{"formula": "Sc-doped wurtzite GaN with Sc on 33.3% of cation sites", "case": "(0001) film, equibiaxial strain -2%, one SQS realization (Ga32Sc16N48), lowest unconstrained path found for polarization switching in 48 f.u.", "xc": "r2SCAN+rVV10", "remark": "not checked against measurements", "polarization reversal barrier [meV per formula unit]": 93.1}
{"formula": "orthorhombic Pca2₁ HfO2", "case": "(001) thin film, +1% biaxial misfit strain, collective polarization reversal with O²⁻ moving across the cation layers, via space group Pbcm", "xc": "HSE06 on r2SCAN+rVV10 geometries", "remark": "not checked against measurements", "polarization reversal barrier [meV per formula unit]": 205.0}
{"formula": "polar orthorhombic (Pca21) Hf0.5Zr0.5O2 with Gd on 6.25% of the cation sites, Ga on 6.25% of the cation sites and compensating vacancies on 3.12% of the O sites", "case": "stress-free, one quasi-random Hf14Zr14Gd2Ga2O62 cell, uniform polarization reversal with oxygen crossing the cation planes, through Pbcm", "xc": "DFT-r2SCAN", "remark": "not checked against measurements; includes an atom's hop to another site", "polarization reversal barrier [meV per formula unit]": 167.5, "relative energy of the reversed state (initial state = 0, dopants not redistributed) [meV per formula unit]": 5.6, "spontaneous polarisation along c, taken as half the switched charge [μC/cm²]": 72.0}
{"formula": "Y-doped wurtzite Al0.75Sc0.25N with Y on 16.7% of cation sites", "case": "(0001) film, equibiaxial strain +2%, one SQS realization (Al28Sc12Y8N48), lowest unconstrained path found for polarization switching in 48 f.u.", "xc": "HSE06 on r2SCAN+rVV10 geometries", "remark": "not checked against measurements", "polarization reversal barrier [meV per formula unit]": 35.1}
{"formula": "wurtzite GaN with Zn on 4.17% of the cation sites and Si on 4.17% of the cation sites", "case": "stress-free, one quasi-random Ga44Zn2Si2N48 cell, uniform polarization reversal through the layered hexagonal structure", "xc": "DFT (LDA)", "remark": "not checked against measurements", "polarization reversal barrier [meV per formula unit]": 478.7, "relative energy of the reversed state (initial state = 0, dopants not redistributed) [meV per formula unit]": 0.1, "spontaneous polarisation along c, taken as half the switched charge [μC/cm²]": 137.4}
{"formula": "Ce-doped o-ZrO2 (Pca2₁) at 12.5% cation substitution with clustered dopants", "case": "uniform P → −P switching, O through the cation planes via Pbcm, unstressed Zr28Ce4O64 cell", "xc": "DFT-PBEsol", "remark": "not checked against measurements", "polarization reversal barrier [meV per formula unit]": 137.0, "relative energy of the reversed state (initial state = 0, dopants not redistributed) [meV per formula unit]": 0.0, "spontaneous polarisation along c, taken as half the switched charge [μC/cm²]": 71.5}
{"formula": "wurtzite Al0.83Sc0.17N with Lu on 4.17% of the cation sites", "case": "stress-free, one quasi-random Al38Sc8Lu2N48 cell, uniform polarization reversal through the layered hexagonal structure", "xc": "r2SCAN+rVV10", "remark": "not checked against measurements", "polarization reversal barrier [meV per formula unit]": 151.6, "relative energy of the reversed state (initial state = 0, dopants not redistributed) [meV per formula unit]": 1.0, "spontaneous polarisation along c, taken as half the switched charge [μC/cm²]": 120.9}
{"formula": "La,Ce-codoped polar orthorhombic (Pca2_1) HfO2 with La on 6.25% and Ce on 3.12% of the cation sites and compensating vacancies on 1.56% of the O sites", "case": "zero stress, single Hf29La2CeO63 SQS, homogeneous polarization switching via the tetragonal phase", "xc": "DFT (LDA)", "remark": "not checked against measurements; the tetragonal structure is distorted", "polarization reversal barrier [meV per formula unit]": 57.9, "relative energy of the reversed state (initial state = 0, dopants not redistributed) [meV per formula unit]": 34.0, "spontaneous polarisation along c, taken as half the switched charge [μC/cm²]": 48.2}
{"formula": "wurtzite GaN co-doped with Mg (4.17% of cation sites) and Hf (4.17% of cation sites)", "case": "σ = 0, Ga44Mg2Hf2N48 SQS (one configuration), homogeneous P reversal, wurtzite → h-BN-like → inverted wurtzite", "xc": "DFT-PBEsol", "remark": "not checked against measurements", "polarization reversal barrier [meV per formula unit]": 396.4, "relative energy of the reversed state (initial state = 0, dopants not redistributed) [meV per formula unit]": 0.9, "spontaneous polarisation along c, taken as half the switched charge [μC/cm²]": 130.8}
{"formula": "polar Pca2₁ phase of HfO2 doped with N on 6.25% of anion sites and compensated by vacancies on 3.12% of O sites", "case": "Hf32O58N4 cell at zero stress, most favorable ferroelectric switching path found without constraints in 32 formula units", "xc": "DFT (LDA)", "remark": "not checked against measurements", "polarization reversal barrier [meV per formula unit]": 26.3}
{"formula": "Pca2₁ HfO2 with 6.25% Co on cation sites, compensated by vacancies on 3.12% of O sites", "case": "fully relaxed, one Hf30Co2O62 SQS, lowest unconstrained polarization switching pathway found for 32 f.u.", "xc": "HSE06 on r2SCAN+rVV10 geometries", "remark": "not checked against measurements", "polarization reversal barrier [meV per formula unit]": 42.5}
{"formula": "polar orthorhombic (Pca21) Hf0.5Zr0.5O2 with Y on 6.25% of the cation sites and compensating vacancies on 1.56% of the O sites", "case": "stress-free, one quasi-random Hf15Zr15Y2O63 cell, lowest unconstrained path found for polarization reversal in 32 formula units", "xc": "r2SCAN+rVV10", "remark": "not checked against measurements", "polarization reversal barrier [meV per formula unit]": 40.9}
{"formula": "polar orthorhombic (Pca21) Hf0.5Zr0.5O2 with In on 3.12% of the cation sites and Ta on 3.12% of the cation sites", "case": "stress-free, one quasi-random Hf15Zr15InTaO64 cell, lowest unconstrained path found for polarization reversal in 32 formula units", "xc": "HSE06 on r2SCAN+rVV10 geometries", "remark": "not checked against measurements", "polarization reversal barrier [meV per formula unit]": 54.4}
{"formula": "Pca2₁ ZrO2 with Sc on 12.5% and Ta on 12.5% of the cation sites", "case": "zero stress, single Zr24Sc4Ta4O64 SQS cell, homogeneous polarization switching with polar and spacer layers interchanged", "xc": "r2SCAN+rVV10", "remark": "not checked against measurements; another path to the same state is lower", "polarization reversal barrier [meV per formula unit]": 79.3}
{"formula": "Pca2₁ ZrO2 with 6.25% Y on cation sites, compensated by vacancies on 1.56% of O sites", "case": "(111)-oriented film at -1% epitaxial strain, biaxial, one Zr30Y2O63 special quasirandom structure, uniform switching through the Pbcm phase, oxygen ions passing through the cation planes", "xc": "r2SCAN+rVV10", "remark": "not checked against measurements", "polarization reversal barrier [meV per formula unit]": 127.8, "relative energy of the reversed state (initial state = 0, dopants not redistributed) [meV per formula unit]": 5.0, "spontaneous polarisation along c, taken as half the switched charge [μC/cm²]": 65.8, "Ps along the film normal [μC/cm²]": 38.8}
{"formula": "Pca2₁ ZrO2 with Gd on 6.25% and Ta on 6.25% of the cation sites", "case": "zero stress, single Zr28Gd2Ta2O64 SQS, homogeneous polarization switching via the tetragonal phase", "xc": "DFT-r2SCAN", "remark": "not checked against measurements; probably an upper bound", "polarization reversal barrier [meV per formula unit]": 34.3}
{"formula": "wurtzite GaN with Be on 8.33% of the cation sites and O on 8.33% of the anion sites", "case": "stress-free, one quasi-random Ga44Be4N44O4 cell, uniform polarization reversal through the layered hexagonal structure", "xc": "r2SCAN+rVV10", "remark": "not checked against measurements", "polarization reversal barrier [meV per formula unit]": 436.9, "relative energy of the reversed state (initial state = 0, dopants not redistributed) [meV per formula unit]": 1.9, "spontaneous polarisation along c, taken as half the switched charge [μC/cm²]": 133.0}
{"formula": "Pca2₁ HfO2 with 3.12% Mg on cation sites, compensated by vacancies on 1.56% of O sites", "case": "(111)-oriented film at -3% epitaxial strain, biaxial, one Hf31MgO63 special quasirandom structure, uniform switching through the Pbcm phase, oxygen ions passing through the cation planes", "xc": "DFT-r2SCAN", "remark": "not checked against measurements", "polarization reversal barrier [meV per formula unit]": 148.3, "relative energy of the reversed state (initial state = 0, dopants not redistributed) [meV per formula unit]": 1.2, "spontaneous polarisation along c, taken as half the switched charge [μC/cm²]": 66.6}
{"formula": "aluminum-substituted HfO2 in the ferroelectric o-phase (Pca21) with a cation doping level of 6.25%, a compensating vacancy concentration of 1.56% of O sites and sequential dopant filling of adjacent (001) cation layers", "case": "uniform P → −P switching, O through the cation planes via Pbcm, unstressed Hf30Al2O63 cell", "xc": "r2SCAN+rVV10", "remark": "not checked against measurements", "polarization reversal barrier [meV per formula unit]": 137.3, "relative energy of the reversed state (initial state = 0, dopants not redistributed) [meV per formula unit]": -0.1, "spontaneous polarisation along c, taken as half the switched charge [μC/cm²]": 70.2}
{"formula": "Ge-alloyed polar Pca2₁ ZrO2 with Ge on 6.25% of cation sites", "case": "stress-free, one Zr30Ge2O64 SQS, homogeneous ferroelectric reversal, oxygen shifting across the cation planes via the Pbcm phase", "xc": "DFT-r2SCAN", "remark": "not checked against measurements", "polarization reversal barrier [meV per formula unit]": 160.8, "relative energy of the reversed state (initial state = 0, dopants not redistributed) [meV per formula unit]": 0.2, "spontaneous polarisation along c, taken as half the switched charge [μC/cm²]": 79.0}
{"formula": "La,Ti-codoped polar orthorhombic (Pca2_1) HfO2 with La on 12.5% and Ti on 6.25% of the cation sites and compensating vacancies on 3.12% of the O sites", "case": "fully relaxed, one Hf26La4Ti2O62 SQS, lowest unconstrained polarization switching pathway found for 32 f.u.", "xc": "DFT-PBEsol", "remark": "not checked against measurements; the polar phase is strongly distorted; its saddle is one of uniform reversal", "polarization reversal barrier [meV per formula unit]": 17.2}
{"formula": "La-doped wurtzite Al0.75Sc0.25N with La on 12.5% of cation sites", "case": "fully relaxed, one Al30Sc12La6N48 SQS, lowest unconstrained polarization switching pathway found for 48 f.u.", "xc": "DFT (LDA)", "remark": "not checked against measurements", "polarization reversal barrier [meV per formula unit]": 43.5}
{"formula": "Pca2_1 ZrO2:Ce (6.25% of cation sites) with the dopants placed in successive adjacent cation planes perpendicular to the polar phase's c axis", "case": "Zr30Ce2O64 cell at zero stress, most favorable ferroelectric switching path found without constraints in 32 formula units", "xc": "DFT-r2SCAN", "remark": "not checked against measurements; its saddle is one of uniform reversal", "polarization reversal barrier [meV per formula unit]": 27.7}
{"formula": "wurtzite GaN with Y on 16.7% of the cation sites", "case": "stress-free, one quasi-random Ga40Y8N48 cell, lowest unconstrained path found for polarization reversal in 48 formula units", "xc": "r2SCAN+rVV10", "remark": "not checked against measurements", "polarization reversal barrier [meV per formula unit]": 90.2}
{"formula": "wurtzite Al0.75Sc0.25N with Zn on 4.17% of the cation sites and O on 4.17% of the anion sites", "case": "stress-free, one quasi-random Al34Sc12Zn2N46O2 cell, uniform polarization reversal through the layered hexagonal structure", "xc": "DFT (LDA)", "remark": "not checked against measurements", "polarization reversal barrier [meV per formula unit]": 93.8, "relative energy of the reversed state (initial state = 0, dopants not redistributed) [meV per formula unit]": 9.1}
{"formula": "wurtzite AlN co-doped with Ca (4.17% of cation sites) and Ta (2.08% of cation sites)", "case": "fully relaxed, one Al45Ca2TaN48 SQS, lowest unconstrained polarization switching pathway found for 48 f.u.", "xc": "r2SCAN+rVV10", "remark": "not checked against measurements", "polarization reversal barrier [meV per formula unit]": 86.3}
{"formula": "Gd-doped wurtzite Al0.75Sc0.25N with Gd on 4.17% of cation sites", "case": "σ = 0, Al34Sc12Gd2N48 SQS (one configuration), homogeneous P reversal, wurtzite → h-BN-like → inverted wurtzite", "xc": "DFT-PBEsol", "remark": "not checked against measurements", "polarization reversal barrier [meV per formula unit]": 103.2, "relative energy of the reversed state (initial state = 0, dopants not redistributed) [meV per formula unit]": 7.6}
{"formula": "Y-doped wurtzite AlN with Y on 25% of cation sites", "case": "σ = 0, Al36Y12N48 SQS (one configuration), homogeneous P reversal, wurtzite → h-BN-like → inverted wurtzite", "xc": "DFT-r2SCAN", "remark": "not checked against measurements", "polarization reversal barrier [meV per formula unit]": 241.8, "relative energy of the reversed state (initial state = 0, dopants not redistributed) [meV per formula unit]": 10.8}
{"formula": "Ge-alloyed polar Pca2₁ ZrO2 with Ge on 3.12% of cation sites", "case": "zero stress, single Zr31GeO64 SQS cell, homogeneous polarization switching with polar and spacer layers interchanged", "xc": "r2SCAN+rVV10", "remark": "not checked against measurements", "polarization reversal barrier [meV per formula unit]": 27.3, "relative energy of the reversed state (initial state = 0, dopants not redistributed) [meV per formula unit]": 0.0, "spontaneous polarisation along c, taken as half the switched charge [μC/cm²]": 48.9}
{"formula": "polar o-phase of HfO2 (Pca2_1) with Sn substituting 6.25% of the cations and 1.56% of the O sites left vacant without charge compensation", "case": "stress-free, one Hf30Sn2O63 SQS, homogeneous ferroelectric reversal, oxygen shifting across the cation planes via the Pbcm phase", "xc": "DFT-r2SCAN", "remark": "not checked against measurements", "polarization reversal barrier [meV per formula unit]": 168.9, "relative energy of the reversed state (initial state = 0, dopants not redistributed) [meV per formula unit]": 0.1, "spontaneous polarisation along c, taken as half the switched charge [μC/cm²]": 69.8}
{"formula": "ZnO in the wurtzite structure", "case": "(0001) film, -3% biaxial strain, homogeneous polarization switching via the h-BN-like structure", "xc": "DFT-r2SCAN", "remark": "not checked against measurements", "polarization reversal barrier [meV per formula unit]": 450.0}
{"formula": "O-deficient orthorhombic Pca2_1 Hf0.75Zr0.25O2 with uncompensated vacancies on 4.69% of the O sites", "case": "stress-free, one Hf24Zr8O61 SQS, homogeneous ferroelectric reversal, oxygen shifting across the cation planes via the Pbcm phase", "xc": "DFT (LDA)", "remark": "not checked against measurements", "polarization reversal barrier [meV per formula unit]": 125.1, "relative energy of the reversed state (initial state = 0, dopants not redistributed) [meV per formula unit]": 8.9, "spontaneous polarisation along c, taken as half the switched charge [μC/cm²]": 64.7}